First-principles data

Task: estimate the PBE0-D3(BJ) result for gaseous SiO.
Answer: silicon-oxygen bond length 1.51 Å